Simulation summary

an O vacancy with added 2 H near the interface of amorphous Al2O3 on ZnO(11-20), 0.5 Å into the amorphous Al2O3 from interface 1
functional: TASK
remark: one site in one model; one charge is only metastable; the glass itself may hold the carrier; the passivant doesn't stay bonded at the defect; the same calculation in HSE06 missed its lab check
thermodynamic charge-state transition energy (+4/+2) from the valence band top of ZnO: 0.03 eV